Computed values

rev-vdW-DF2 gives GaMe3 adsorbed on W(110), with half a layer of O in threefold hollows (2×1) (coverage 0.88 per nm², reacted: split into GaC2H6 (on W) and CH3 (on W), 1 Ga-C bond opened) (remark: not checked against measurements; other products may be lower) a reactive adsorption energy from the gas (negative if exothermic) of -1.54 eV.

r²SCAN+rVV10 gives O2 on mono-Cl-terminated Ge(100)-(2×1), both dimer atoms carrying one Cl each (coverage 0.78 per nm², reacted: 2 of its O on 1 Ge, inserted into a surface bond, and in the surface 1 Ge-Ge bond opened) (remark: not checked against measurements; other products may be lower) a reactive adsorption energy from the gas (negative if exothermic) of -1.21 eV.

rev-vdW-DF2//r²SCAN+rVV10 predicts that atomic N adsorbed on α-cristobalite SiO2(101) with 4.9 Si-CH3 per nm² (coverage 0.61 per nm², reacted: CH3N (with CH3 from the surface, on Si)) (remark: not checked against measurements; other products may be lower) has a reactive adsorption energy from the gas (negative if exothermic) of -3.92 eV.

r²SCAN+rVV10 predicts that hexafluoroacetylacetone (enol) adsorbed on Si(111), with one H on each top Si atom (coverage 0.87 per nm², reacted: C5H3O2F6 (with H from the surface, on Si)) (remark: not checked against measurements; other products may be lower) has a reactive adsorption energy from the gas (negative if exothermic) of -1.61 eV.

rev-vdW-DF2//r²SCAN+rVV10 gives SiH4 on clean amorphous HfO2 (coverage 0.84 per nm², reacted: split into SiH3 (on O) and H (on Hf), 1 Si-H bond opened) (remark: not checked against measurements; one small patch, and a learned potential made the glass; other products may be lower) a reactive adsorption energy from the gas (negative if exothermic) of -1.25 eV.

rev-vdW-DF2//r²SCAN+rVV10 gives HBr on β-Si3N4(0001) with surface coverages of 6.0 NH2/nm² and 6.0 NH/nm² (coverage 0.67 per nm², reacted: split into Br (unbound) and H (on N), 1 Br-H bond opened) (remark: not checked against measurements; other products may be lower) a reactive adsorption energy from the gas (negative if exothermic) of -1.11 eV.

rev-vdW-DF2 gives HCl/ZrN(100), clean surface (coverage 0.73 per nm², reacted: split into Cl (on Zr) and H (on Zr), 1 Cl-H bond opened) (remark: the same calculation in r2SCAN+rVV10 missed its lab check; the program warned about an electronic state) a reactive adsorption energy from the gas (negative if exothermic) of -2.37 eV.

vdW-DF2 predicts that Sn(NMe2)4 adsorbed on Ru(0001), with a quarter layer of O in hcp hollows (2×2) (coverage 0.99 per nm², reacted: split into SnC6H18N3 (on Ru) and C2H6N (on Ru), 1 Sn-N bond opened) (remark: not checked against measurements; other products may be lower) has a reactive adsorption energy from the gas (negative if exothermic) of -2.56 eV.

r²SCAN+rVV10 gives SiH2(NHtBu)2 adsorbed on fluorinated β-Ga2O3(010), with 2.9 terminal F and 8.7 bridging F per nm² (coverage 0.49 per nm², reacted: split into SiC8H21N2F (with F from the surface, on Ga) and H (on Ga), 1 Si-H bond opened) (remark: not checked against measurements; the surface is metastable, as it has a lower form; other products may be lower) a reactive adsorption energy from the gas (negative if exothermic) of -3.22 eV.

r²SCAN+rVV10 gives AlMe2(OiPr) adsorbed on bare Ti(0001) (coverage 0.84 per nm², reacted: split into AlC2H5 (on Ti), H (on Ti) and C3H7O (on Ti), 1 Al-O and 1 C-H bonds opened) (remark: this method missed its lab check; the slab's magnetism is unchecked; the slab's magnetism is probably much exaggerated; counts from the monomer, though the vapour can be largely dimers; other products may be lower) a reactive adsorption energy from the gas (negative if exothermic) of -5.18 eV.

rev-vdW-DF2 predicts that SiH2I2 on Ir(111) with one fcc-hollow O per four surface Ir atoms in a (2×2) arrangement (coverage 0.98 per nm², reacted: split into SiHI (on Ir and O), OH (with O from the surface, unbound) and I (on Ir), 1 Si-H and 1 I-Si bonds opened) (remark: not checked against measurements; other products may be lower) has a reactive adsorption energy from the gas (negative if exothermic) of -4.13 eV.

r²SCAN+rVV10 gives SiCl4/Mo(110), clean surface (coverage 0.89 per nm², reacted: split into SiCl (on Mo) and 3 × Cl (on Mo), 3 Si-Cl bonds opened) (remark: this method missed its lab check; other products may be lower) a reactive adsorption energy from the gas (negative if exothermic) of -6.09 eV.

HSE06-D3//r²SCAN+rVV10 gives ClF3/MgO(100), clean surface (coverage 0.71 per nm², reacted: split into F2Cl (on Mg) and F (on Mg), 1 Cl-F bond opened) (remark: not checked against measurements; other products may be lower) a reactive adsorption energy from the gas (negative if exothermic) of -1.54 eV.

r²SCAN+rVV10 predicts that BuSH adsorbed on bare RuO2(110) (coverage 0.85 per nm², reacted: split into C4H9S (on Ru) and H (on O), 1 S-H bond opened) (remark: this method missed its lab check; the slab's magnetism is unchecked; the slab's magnetism is probably much exaggerated; other products may be lower) has a reactive adsorption energy from the gas (negative if exothermic) of -2.79 eV.

vdW-DF2 gives SiCl4/NiAl(110), clean surface (coverage 1.08 per nm², reacted: split into SiCl3 (on Al and Ni) and Cl (on Al and Ni), 1 Si-Cl bond opened) (remark: the same calculation in r2SCAN+rVV10 missed its lab check; other products may be lower) a reactive adsorption energy from the gas (negative if exothermic) of -0.86 eV.

HSE06-D3//r²SCAN+rVV10 gives HBr adsorbed on bare bixbyite In2O3(111) (coverage 0.56 per nm², reacted: split into Br (on In) and H (on O), 1 Br-H bond opened) (remark: not checked against measurements; other products may be lower) a reactive adsorption energy from the gas (negative if exothermic) of -3.10 eV.

rev-vdW-DF2 gives O2 adsorbed on bare CoSi2(111), ending in a Si-Co-Si trilayer (coverage 0.91 per nm², reacted: split into 2 × O (on Si), 1 O-O bond opened) (remark: not checked against measurements; other products may be lower) a reactive adsorption energy from the gas (negative if exothermic) of -5.81 eV.

ωB97M-V//r²SCAN+rVV10 predicts that MoO2Cl2* on bixbyite Y2O3(111) fluorinated with 3.1 bridging F per nm² (coverage 0.52 per nm², reacted: split into MoO2Cl (on O and Y) and Cl (on Y), 1 Mo-Cl bond opened) (remark: not checked against measurements; other products may be lower) has a reactive adsorption energy from the gas (negative if exothermic) of -2.96 eV.

rev-vdW-DF2//r²SCAN+rVV10 predicts that B2H6/hydroxylated m-ZrO2(-111), bridging OH density 4.5 nm⁻² (coverage 0.75 per nm², reacted: 1 of its B on 1 O, 1 of its H on 1 Zr, 1 of its B on 1 Zr, rearranged, and in the adsorbate 1 B-H bond opened, and in the surface 1 Zr-O bond opened and 1 Zr-O bond formed) (remark: not checked against measurements; other products may be lower) has a reactive adsorption energy from the gas (negative if exothermic) of -1.02 eV.

RPBE gives SiH3/RuAl(110), clean surface (coverage 1.00 per nm², reacted: split into SiH (on Ru) and 2 × H (on Ru), 2 Si-H bonds opened) (remark: the same calculation in r2SCAN+rVV10 missed its lab check; other products may be lower) a reactive adsorption energy from the gas (negative if exothermic) of -3.98 eV.

rev-vdW-DF2//r²SCAN+rVV10 predicts that SiH2Cl2 adsorbed on chlorinated rutile TiO2(110) with 2.6 terminal and 2.6 bridging Cl per nm² (coverage 0.87 per nm², reacted: split into SiHCl2 (on O) and H (on Cl), 1 Si-H bond opened) (remark: not checked against measurements; depends on the slab's thickness; other products may be lower) has a reactive adsorption energy from the gas (negative if exothermic) of -0.77 eV.

vdW-DF2 predicts that H2S adsorbed on the clean β-Mo2N(001) surface (coverage 0.69 per nm², reacted: split into S (on Mo) and 2 × H (on Mo), 2 S-H bonds opened) (remark: the same calculation in r2SCAN+rVV10 missed its lab check; the surface is metastable, as it has a lower form; other products may be lower) has a reactive adsorption energy from the gas (negative if exothermic) of -2.66 eV.

HSE06-D3//r²SCAN+rVV10 predicts that trimethylgallium adsorbed on clean In0.5Ga0.5As(110) (coverage 0.69 per nm², reacted: split into GaC2H6 (on As) and CH3 (on Ga), 1 Ga-C bond opened) (remark: the same calculation in r2SCAN+rVV10 missed its lab check; the alloy is an ordered stand-in; other products may be lower) has a reactive adsorption energy from the gas (negative if exothermic) of -1.63 eV.

r²SCAN+rVV10 predicts that OH/diamond(100)-(2×1) with one H on every dimer atom (coverage 0.99 per nm², reacted: OH2 (with H from the surface, unbound)) (remark: not checked against measurements) has a reactive adsorption energy from the gas (negative if exothermic) of -1.04 eV.

RPBE gives HCl/Re(0001), clean surface (coverage 0.95 per nm², reacted: split into Cl (on Re) and H (on Re), 1 Cl-H bond opened) (remark: the same calculation in r2SCAN+rVV10 missed its lab check; other products may be lower) a reactive adsorption energy from the gas (negative if exothermic) of -1.74 eV.

r²SCAN+rVV10 gives AlMe3 adsorbed on fluorinated rutile GeO2(110), with 5.6 terminal F and 5.6 bridging F per nm² (coverage 0.93 per nm², reacted: split into AlCH3 (on F and O) and C2H6 (unbound), 2 Al-C bonds opened and 1 C-C bond formed) (remark: not checked against measurements; electrons probably enter the slab's conduction band, so it's sensitive to the cell and method; depends on the slab's thickness; counts from the monomer, though the vapour can be largely dimers) a reactive adsorption energy from the gas (negative if exothermic) of -2.15 eV.

HSE06-D3//r²SCAN+rVV10 predicts that AlMe2Cl adsorbed on GaN(0001), with three Cl for every four top Ga atoms (coverage 0.95 per nm², reacted: split into AlCH3Cl2 (with Cl from the surface, unbound) and CH3 (on Ga), 1 Al-C bond opened) (remark: not checked against measurements; the slab has an unscreened polarization field; counts from the monomer, though the vapour can be largely dimers; other products may be lower) has a reactive adsorption energy from the gas (negative if exothermic) of -0.98 eV.

HSE06-D3//r²SCAN+rVV10 predicts that HfCp(NMe2)3 adsorbed on hydroxylated rutile SnO2(110), with 4.7 terminal OH and 4.7 bridging OH per nm² (coverage 0.78 per nm², reacted: HfC11H24N3 (with H from the surface, on O)) (remark: not checked against measurements; depends on the slab's thickness; other products may be lower) has a reactive adsorption energy from the gas (negative if exothermic) of -1.73 eV.

rev-vdW-DF2 predicts that acetic acid adsorbed on bare TiN(111), ending in Ti (coverage 1.08 per nm², reacted: split into C2H3O2 (on Ti) and H (on Ti), 1 O-H bond opened) (remark: the same calculation in r2SCAN+rVV10 missed its lab check; other products may be lower) has a reactive adsorption energy from the gas (negative if exothermic) of -5.22 eV.

RPBE-D3//r²SCAN+rVV10 predicts that acetylacetone (enol) adsorbed on Si0.5Ge0.5(100)-(2×1), with one H on each dimer atom (coverage 0.82 per nm², reacted: C5H9O2 (with H from the surface, on Si), 1 O-H bond opened and 1 O-H bond formed) (remark: not checked against measurements; one random arrangement of the alloy; other products may be lower) has a reactive adsorption energy from the gas (negative if exothermic) of -0.92 eV.

HSE06-D3//r²SCAN+rVV10 predicts that SiH(NMe2)3 adsorbed on bare Cu2O(111) (coverage 0.81 per nm², reacted: split into SiC6H18N3 (on Cu and O) and OH (with O from the surface, unbound), 1 Si-H bond opened) (remark: not checked against measurements; other products may be lower) has a reactive adsorption energy from the gas (negative if exothermic) of -2.94 eV.

r²SCAN+rVV10 predicts that θ-TaN(0001) with a full layer of NH in the next N sites and adsorbed F2 (coverage 1.12 per nm², reacted: split into 2 × F (on Ta), 1 F-F bond opened) (remark: not checked against measurements; an idealized termination) has a reactive adsorption energy from the gas (negative if exothermic) of -7.49 eV.